The reaction C2H3O2* + HCl → AcOH + Cl* at a full inhibitor layer of acetic acid (bound by AcOH + OH* → C2H3O2* + H2O; 0.7 per nm²) on SiOCH, modeled as methylated amorphous SiO2 with 2.8 Si-CH3 and 1.4 OH per nm² (1.45 nm² surface unit cell, gas-phase pressure of 10 Pa) was studied in transition-state theory on ωB97M-V//r²SCAN+rVV10 (remark: r2SCAN+rVV10 missed its lab check on layers' densities and losses; a higher saddle may lie on the way; one patch of a glass that a learned potential made; the saddle covers only part of the step; the slab may have a lower form), where its log10 of the net rate per site in s⁻¹ at 150 °C, for this reaction in the absence of competing ones equals -5.6, its log10 of the net rate per site in s⁻¹ at 250 °C, for this reaction in the absence of competing ones equals -4.5, its log10 of the net rate per site in s⁻¹ at 350 °C, for this reaction in the absence of competing ones equals -3.7 and its log10 of the net rate per site in s⁻¹ at 450 °C, for this reaction in the absence of competing ones equals -3.1.
Within r²SCAN+rVV10, the reaction O-H* + Hf(NMe2)4 → O-Hf(NMe2)3* + HNMe2 (Hf(NMe2)4 = tetrakis(dimethylamido)hafnium) at a full inhibitor layer of benzoic acid (bound by PhCOOH + OH* → C7H5O2* + H2O; 5.0 per nm²), less one molecule per cell, on amorphous HfO2 surface with an OH density of 6.7 nm⁻² (1.19 nm² supercell) (remark: not checked against measurements; a surface atom is drawn up, over an unknown barrier; includes a rearrangement of the surface; one patch of a glass that a learned potential made; other bonds change too; the inhibitors move aside, over an unknown barrier) is found to have an overall energy change of reaction from isolated reactants to isolated products of 0.60 eV.
Within transition-state theory on r²SCAN+rVV10, the reaction SiH3(NiPr2) → SiH3* + NiPr2* (SiH3(NiPr2) = (diisopropylamino)silane) at a full inhibitor layer of butanethiol (bound by BuSH → C4H9S* + ½ H2; 6.1 per nm²), less one molecule per cell, on bare W(110) slab (1.48 nm² surface unit cell, gas-phase pressure of 10 Pa) (remark: not checked against measurements; from a constrained structure, not a true saddle; the reference layer relaxed to a lower form; with estimated vibrations) is found to have a lg(A/s⁻¹) for the forward reaction of the adsorbed reactant, T = 250 °C of 12.0 and a lg(k/s⁻¹) for the reaction starting from the adsorbed state, 250 °C of -25.4.
H2 adsorbed on a full inhibitor layer of butanal (bound by butanal → C4H7O* + ½ H2; 5.6 per nm²) on bare (100) face of TiN (1.78 nm² supercell) was studied in r²SCAN+rVV10 (remark: this method missed its lab check on layers' densities and losses), where its ΔE_ads for the molecularly adsorbed state (negative = stable) equals -0.12 eV.
Within optB88-vdW//r²SCAN+rVV10, H2O adsorbed on a full inhibitor layer of N,N-dimethylaniline (bound by PhNMe2 → C8H10N* + ½ H2; 1.9 per nm²) on bare Ru(0001) slab (1.57 nm² supercell) (remark: r2SCAN+rVV10 missed its lab check on layers' densities and losses) is found to have a ΔE_ads for the molecularly adsorbed state (negative = stable) of -0.42 eV.